compound & symmetry & case & method & remark & result \\
\hline
reaction CH₃C(CH₂)C(CH₂)(CH₃)O* + O* → CH₃C(CH₂)(O)C(CH₂)CH₂* + OH* on the Ru(101̄1) surface & - & - & RPBE//rev-vdW-DF2 & not checked against measurements & reaction energy (each species adsorbed separately) 0.29 eV \\
perfect crystal of bcc Mo & - & strained in tension perpendicular to (310) at 0 K, lateral lattice vectors frozen, shear not allowed, minimal cell and hence no slip, tensile stress > 0 & DFT (PBEsol) & - & normal stress (at 18% strain) 40.9 GPa; normal stress (at 21% strain) 41.7 GPa; normal stress (at 24% strain) 42.3 GPa; normal stress (at 27% strain) 42.6 GPa; normal stress (at 30% strain) 42.6 GPa; normal stress (at 30.75% strain) 42.6 GPa \\
free pair of neutral hydrogen and manganese atoms & - & lowest state found, E(AB) − E(A) − E(B) & scalar-relativistic ωB97M-V & not checked against measurements & interaction energy (0.6 Å apart) 35.51 eV; interaction energy (0.7 Å apart) 20.54 eV; interaction energy (0.8 Å apart) 11.98 eV; interaction energy (0.9 Å apart) 6.747 eV; interaction energy (1 Å apart) 3.428 eV; interaction energy (1.1 Å apart) 1.311 eV \\
H interstitial close to the Si(111)/SiO₂ interface & - & 2.5 Å into Si from interface 2, 2 Si bonds at q = +1, 1 Si bonds at q = -1 & HSE06 hybrid DFT & one site in one model; a metastable level; this method missed its lab check & vertical level above valence band of Si (charge 0 to +1) 0.75 eV; relaxation energy after the vertical transition (charge 0 to +1) 0.18 eV; mass-weighted displacement ΔQ between the charge states (+1/0) 1.8 amu^½ Å \\
Ge(001) 2×1 surface without co-adsorbates & - & reaction C2H5* → H* + C2H4(g) (β-hydride elimination; the group's β H atom goes to a surface Ge atom that is two bonds from its site) at the two atoms of one dimer (Ge-C2H5 and Ge-H), 2.56 nm² slab cell & r2SCAN+rVV10 & not checked against measurements & reaction energy (to the separated products) 1.97 eV; reaction energy (to the adsorbed products, before desorption) 1.28 eV; desorption energy of the gaseous product 0.69 eV \\
P42/nmc tetragonal ZrO₂, Al on 6.25% of cation sites, compensating O vacancies on 1.56% of O sites & - & film constrained in plane to the (111) net of the polar phase, biaxially strained by +3%, own lowest-energy orientation, alloy modeled by one Zr₃₀Al₂O₆₃ SQS & HSE06 on r2SCAN+rVV10 geometries & not checked against measurements; the tetragonal cell is distorted, and is tetragonal only on average & calculated band gap (counting any defect levels) 5.45 eV \\
gaseous SiF3I & - & - & PBE0-D3(BJ) & - & dipole moment 1.23 D; HOMO energy -8.63 eV; calculated HOMO-LUMO gap 7.66 eV; zero-point energy 27.1 kJ/mol; standard entropy at 298 K 329 J/(mol K); harmonic wavenumber of the strongest infrared band 990 cm-1 \\
reaction 3 Mo(C6H6)2(g) + SiH3N(CH3)2(g) → Mo3Si(s) + 6 C6H6(g) + CH3NCH2(g) + 2 H2(g) & - & - & RPBE//rev-vdW-DF2 & this method missed its lab check, putting depositions too far uphill & electronic reaction energy -5.62 eV; reaction free energy with each gas at 1 bar (200 °C) -9.28 eV; reaction free energy with each gas at 1 bar (300 °C) -10.00 eV; reaction free energy with each gas at 1 bar (400 °C) -10.72 eV \\
Br atom loss from gaseous SiHFBr to form SiHF & - & - & r2SCAN-D4//ωB97X-D3(BJ) & not checked against measurements & bond dissociation energy at 0 K 3.07 eV \\
elementary step Ta(CH₃)F₄(ads) + H(ads) → TaF₄(ads) + CH₄(ads) on the Al-terminated (110) surface of Al₃Ta & - & - & harmonic transition-state theory on optB88-vdW//rev-vdW-DF2 & the same calculation in rev-vdW-DF2 missed its lab check on barriers & log10 of the backward rate constant in s⁻¹ (300 °C, per site at unit coverages) 0.0 \\
amorphous In-Ga-Zn oxide (In:Ga:Zn = 1:1:4) & - & Zn atom (bonded to 4 O; 3.92 Å from the defect) at an O vacancy holding two H (charge +2; as one H on metal and a hydroxyl; the missing O was bonded to 4 Zn; nearest metals Zn at 2.0 Å, Zn at 2.3 Å, Zn at 2.3 Å, Zn at 2.3 Å and Zn at 3.5 Å) & HSE06 on r2SCAN geometries & such values missed their lab check; a learned potential made the glass & quadrupole coupling C_Q of ⁶⁷Zn -16.8 MHz \\
M-phase (P21/c) ZrO₂ (1̄11) film with 5 layers of metal ions and vacuum on both sides & - & 44 Å² surface cell, 2 O swapped for NH on each of the top and bottom faces & one-shot HSE06 on r2SCAN+rVV10 orbitals and geometries & not checked against measurements; sensitive to the arrangement of H; the k-mesh can miss a band edge & electron affinity (from the bulk band edge, mean of both faces) 1.48 eV \\
hydroxyl-terminated hexagonal La₂O₃(0001) with a surface OH density of 10.0 nm⁻² & - & C atom (in C2H5S; bonded to 2 H, C and S) of reacted EtSH (split into C2H5S (on La) and H (on O)), coverage = 0.83/nm2 & r2SCAN ΔSCF on r2SCAN+rVV10 geometries & not checked against measurements; one of several forms of this termination; the surface is metastable, as it has a lower form; other products may be lower; a little less sure, as it converged slowly & core-level C 1s binding-energy shift (relative to C bonded to 2 H, C and S in gaseous EtSH) -2.46 eV; final-state (screening) part of the C 1s shift (relative to C bonded to 2 H, C and S in gaseous EtSH) -1.31 eV \\
β-Si3N4 & P63/m & Er on Si's site & HSE06 hybrid DFT & the host's gap may be too narrow; not checked against measurements; 4f levels left out & transition level above valence band (0/-1) 0.62 eV; transition level below conduction band (0/-1) 5.14 eV \\
low-density non-crystalline InGaZnO₄ (mass density 5.24 g/cm³) & - & O atom (neighbours Zn at 2.05 Å (which has 4 O), Zn at 2.07 Å (3 O), In at 2.11 Å (5 O), In at 2.18 Å (6 O); 2.71 Å from the defect) at an O vacancy holding two H (charge +1; as two H on metals; the missing O was bonded to 2 Ga and 2 Zn; nearest metals Ga at 1.8 Å, Zn at 2.1 Å, Ga at 2.7 Å, Zn at 3.0 Å and Zn at 3.6 Å) & LAK on r2SCAN geometries & a learned potential made the glass; the structure isn't a minimum in HSE06; this form is never the stable one in HSE06 & net s spin on the atom (in its PAW sphere) 0.002 electrons; net p spin on the atom (in its PAW sphere) 0.061 electrons \\
the reaction CHNH* → HCN* + H* on Si-terminated Mo5Si3(110) & - & - & harmonic transition-state theory on rev-vdW-DF2 & this method missed its lab check on barriers & log10 of the forward rate constant in s⁻¹ (200 °C) 1.3; log10 of the forward rate constant in s⁻¹ (300 °C) 3.5; log10 of the forward rate constant in s⁻¹ (400 °C) 5.0; log10 of the backward rate constant in s⁻¹ (300 °C, per site at unit coverages) 3.0 \\
monoclinic HfO2(010) between TiN(001) electrodes with 3.7 more O per nm² & - & C on O's site (2.2 Å into the monoclinic HfO2(010) from the electrode's outer plane; nearest its centre are C at 0.0 Å, Ti at 1.9 Å and Hf at 2.2 Å) in a stack & PBEsol on r2SCAN geometries & atoms' shifts narrowly missed their lab check; one small model of the interface & initial-state O 1s binding-energy shift caused by the defect (one atom 3.1 Å from the defect's centre) 0.08 eV; initial-state O 1s binding-energy shift caused by the defect (one atom 3.3 Å from the defect's centre) 0.00 eV; initial-state Hf 4f binding-energy shift caused by the defect (one atom 3.4 Å from the defect's centre) -0.02 eV \\
gas-phase dissociative electron attachment e⁻ + n-C6H14 → nBu + C2H5⁻ & - & parent molecule: hexane & ωB97M-V//ωB97X-D3(BJ) & not checked against measurements & thermochemical threshold energy at 0 K 3.97 eV \\
cubic Y₂O₃ & - & oxygen-site arsenic (AsO), dopant-favourable growth limit, (Δμ_As, Δμ_O) = (0, -4.04) eV with respect to the elements & r2SCAN with HSE06 band edges & not checked against measurements & formation energy with Fermi level at valence band top (charge +2) -1.41 eV; formation energy with Fermi level at valence band top (charge +1) 0.45 eV; formation energy with Fermi level at valence band top (charge 0) 3.87 eV; formation energy with Fermi level at valence band top (charge -1) 7.26 eV; formation energy with Fermi level in mid gap 3.28 eV \\
HfO₂ (monoclinic, (001) orientation) on SiO₂ (amorphous) & - & O vacancy (charge +2; 0.2 Å into the monoclinic HfO2 from the interface; nearest its centre are O at 1.3 Å, Si at 1.5 Å and O at 1.7 Å) in a stack & PBEsol on HSE06 geometries & atoms' shifts narrowly missed their lab check; one small model of the interface; includes a wider rearrangement of the stack; atoms move off their sites; the defect has rebonded away from its first site; not converged with the cell's size & initial-state O 1s binding-energy shift caused by the defect (one atom 1.3 Å from the defect's centre) 0.18 eV; initial-state Si 2p binding-energy shift caused by the defect (one atom 1.5 Å from the defect's centre) 0.44 eV; initial-state O 1s binding-energy shift caused by the defect (one atom 1.7 Å from the defect's centre) 1.40 eV; initial-state O 1s binding-energy shift caused by the defect (one atom 2.2 Å from the defect's centre) 0.50 eV; initial-state Hf 4f binding-energy shift caused by the defect (one atom 2.2 Å from the defect's centre) 0.59 eV; initial-state Hf 4f binding-energy shift caused by the defect (one atom 2.5 Å from the defect's centre) 0.72 eV \\
Ca and Zr co-doped wurtzite AlN (4.17% and 4.17% of cation sites, respectively) & - & zero pressure, one Al₄₄Ca₂Zr₂N₄₈ SQS & HSE06 on r2SCAN+rVV10 geometries & this method missed its lab check & calculated band gap (counting any defect levels) 4.71 eV \\
V_O containing one H in amorphous In_2Ga_1Zn_1O_x & - & electron chemical potential at the CBM, 24 sampled sites that can bind excess electrons & r2SCAN meta-GGA & a learned potential made the glass; not checked against measurements & share of sites whose stable charge is +1 100 % \\
bare Ru(0001) vs. a-HfO₂ (6.7 OH/nm²) & - & initial uptake of tricarbonyl(trimethylenemethane)ruthenium after the inhibitor trimethoxy(propyl)silane (100 Pa; a full layer wherever it stays), P_prec = 10 Pa & transition-state theory on optB88-vdW//r2SCAN+rVV10 (no better than guessing on published processes) & r2SCAN+rVV10 missed its lab check on sticking probabilities; first steps on ideal surfaces, not a film's selectivity; one patch of a glass that a learned potential made; this approach missed its lab check on selectivity; uptake on Ru(0001) may be too high & log10 of the uptake rate on Ru(0001) over that on HfO2 (150 °C) 10.2 \\
Zr-doped β-Ga₂O₃ (C2/m, 8.33% of Ga sites substituted, 3.2×10²¹ cm⁻³) & - & periodically repeated neutral dopants, site with 6 O neighbors, r2SCAN lattice constants of the pristine host, no SOC & HSE06 on r2SCAN geometries & not checked against measurements & dopant scattering potential for electrons (rms matrix element times cell volume, between states 0.87 Å⁻¹ apart and 1.74 eV from the band edge) 25 eV Å³ \\